DFT results

## Ca₄MgZnO₆ (C2/m)
BEEF-vdW results
Ca₂ZnO₃–Ca₂MgO₃ mixing energy (P-3m1 endmembers as reference): -0.555 meV per atom